{"compound": "orthorhombic LaScO3 (100) deposited on bcc Mo (110)", "method": "r2SCAN+rVV10", "remark": "an idealized interface; this method failed its lab check", "inverse interface capacitance (electronic response only) [m²/F]": -1.9, "additional equivalent oxide thickness (EOT) with clamped ions [angstrom]": -0.6}